First-principles data

formula & symmetry & theory & L* (CIELAB colour) & a* (CIELAB colour) & CIELAB b* & colour coordinate C* (CIELAB) \\
\hline
BiSr2As2 & #127 & r2SCAN+rVV10 & 74 & -1 & 0.00 & 1 \\
Hf4Se5S & C2/m & DFT-r2SCAN & 75 & 2 & 3 & 4 \\
IrAc4Br5 & #71 & r2SCAN+rVV10 & 50 & 5 & -1 & 5 \\
Ru5TaZr2Si2 & #127 & DFT-r2SCAN & 77 & 0.00 & -2 & 2 \\
GaPtPdNi & #216 & DFT-r2SCAN & 74 & 0.00 & -6 & 6 \\
CaRuSb & P4/nmm & DFT-r2SCAN & 70 & -2 & -7 & 8 \\
Zn2Ni4La & #139 & DFT-r2SCAN & 82 & -1 & 3 & 4 \\
SrMgIrO6 & P312 & DFT-r2SCAN & 73 & -6 & -2 & 6 \\
Hf2Rh5P & Pbam & DFT-r2SCAN & 78 & 0.00 & 1 & 1 \\
Pt6Ba2AsP & #166 & DFT-r2SCAN & 75 & 1 & 2 & 2 \\
InTa4C2As & #187 & DFT-r2SCAN & 75 & -1 & 0.00 & 1 \\
Ca5Ge2Si & I4/mcm & DFT-r2SCAN & 76 & -8 & -3 & 8 \\
Pt4Ca2LiSi3 & #115 & DFT-r2SCAN & 78 & 0.00 & 6 & 6 \\
Sn2Ag4Sr3 & #12 & DFT-r2SCAN & 80 & -2 & 6 & 6 \\
Ag3Y3Ge2Si & #189 & DFT-r2SCAN & 74 & 0.00 & -1 & 1 \\
Ga3Pd5Sr2 & #72 & DFT-r2SCAN & 82 & 1 & 11 & 11 \\